First-principles data

When amorphous Al50La40Si10 oxide is calculated with HSE06 hybrid DFT (remark: a learned potential made the glass), the calculated band gap including tail states is 5.30 eV. We ran HSE06 hybrid DFT on amorphous Al₂O₃–SiO₂–Y₂O₃ (40.3 mol% Al₂O₃, 50.7 mol% SiO₂, 9 mol% Y₂O₃) (remark: a learned potential made the glass) and found that its calculated band gap including tail states is 5.51 eV. When amorphous Si60Mg40 oxide is calculated with r2SCAN meta-GGA (remark: a learned potential made the glass), the calculated band gap including tail states is 4.53 eV. We ran HSE06 hybrid DFT on amorphous Al₀.₅Si₀.₃₈La₀.₁₂O₁.₄₅N₀.₁₆ (remark: a learned potential made the glass) and found that its calculated band gap including tail states is 4.88 eV. We ran HSE06 hybrid DFT on amorphous Mg52Si38Ta10 oxynitride with 10% N (remark: a learned potential made the glass) and found that its calculated band gap including tail states is 4.51 eV. We ran r2SCAN meta-GGA on amorphous Al₂O₃–Ta₂O₅–SiO₂ (44.2 mol% Al₂O₃, 32.7 mol% Ta₂O₅, 23 mol% SiO₂) (remark: a learned potential made the glass) and found that its calculated band gap including tail states is 3.71 eV. When amorphous Al₂O₃–SiO₂–Y₂O₃ (40.4 mol% Al₂O₃, 52.9 mol% SiO₂, 6.6 mol% Y₂O₃) is calculated with r2SCAN meta-GGA (remark: a learned potential made the glass), the calculated band gap including tail states is 4.46 eV. We ran HSE06 hybrid DFT on amorphous Si₀.₆Al₀.₄O₁.₁N₀.₄₇ (remark: a learned potential made the glass) and found that its calculated band gap including tail states is 4.66 eV. When amorphous Si47Mg23La20Al10 oxide is calculated with HSE06 hybrid DFT (remark: a learned potential made the glass), the calculated band gap including tail states is 5.54 eV. When amorphous Si₀.₆₅Al₀.₂₉Y₀.₀₆O₁.₆₇N₀.₁₁ is calculated with HSE06 hybrid DFT (remark: a learned potential made the glass), the calculated band gap including tail states is 5.35 eV. When amorphous Al₂O₃–La₂O₃–SiO₂ (40.3 mol% Al₂O₃, 21 mol% La₂O₃, 38.7 mol% SiO₂) is calculated with r2SCAN meta-GGA (remark: a learned potential made the glass), the calculated band gap including tail states is 4.33 eV. We ran r2SCAN meta-GGA on amorphous Si₀.₉₅Al₀.₀₅O₁.₈N₀.₁₂ (remark: a learned potential made the glass) and found that its calculated band gap including tail states is 4.36 eV. When amorphous SiO₂–Al₂O₃–La₂O₃ (58.2 mol% SiO₂, 23.4 mol% Al₂O₃, 18.4 mol% La₂O₃) is calculated with r2SCAN meta-GGA (remark: a learned potential made the glass), the calculated band gap including tail states is 4.27 eV. When amorphous La₂O₃–SiO₂–TiO₂ (31.6 mol% La₂O₃, 61.8 mol% SiO₂, 6.6 mol% TiO₂) is calculated with r2SCAN meta-GGA (remark: a learned potential made the glass), the calculated band gap including tail states is 3.97 eV. When amorphous SiO₂–Al₂O₃ (74.2 mol% SiO₂, 25.8 mol% Al₂O₃) is calculated with HSE06 hybrid DFT (remark: a learned potential made the glass), the calculated band gap including tail states is 5.83 eV. We ran HSE06 hybrid DFT on amorphous Al50Si41La9 oxide (remark: a learned potential made the glass) and found that its calculated band gap including tail states is 5.50 eV. When amorphous SiO₂–La₂O₃ (85.7 mol% SiO₂, 14.3 mol% La₂O₃) is calculated with HSE06 hybrid DFT (remark: a learned potential made the glass), the calculated band gap including tail states is 5.77 eV. When amorphous Si₀.₄₅Al₀.₂₉Sc₀.₂Y₀.₀₆O₁.₅₇N₀.₁ is calculated with r2SCAN meta-GGA (remark: a learned potential made the glass), the calculated band gap including tail states is 3.77 eV. When amorphous SiO₂–MgO (78 mol% SiO₂, 22 mol% MgO) is calculated with HSE06 hybrid DFT (remark: a learned potential made the glass), the calculated band gap including tail states is 5.57 eV. We ran HSE06 hybrid DFT on amorphous Si42Mg38Ta20 oxynitride with 24% N (remark: a learned potential made the glass) and found that its calculated band gap including tail states is 4.10 eV. When amorphous Si₀.₉₂Ti₀.₀₈O₁.₀₂N₀.₆₅ is calculated with HSE06 hybrid DFT (remark: a learned potential made the glass), the calculated band gap including tail states is 3.23 eV. When amorphous Y35Sc29Si22Al14 oxide is calculated with HSE06 hybrid DFT (remark: a learned potential made the glass), the calculated band gap including tail states is 5.46 eV. We ran HSE06 hybrid DFT on amorphous Al50La45Si5 oxide (remark: a learned potential made the glass) and found that its calculated band gap including tail states is 5.21 eV. We ran HSE06 hybrid DFT on amorphous Al55Y21Ta15Si9 oxide (remark: a learned potential made the glass) and found that its calculated band gap including tail states is 5.21 eV.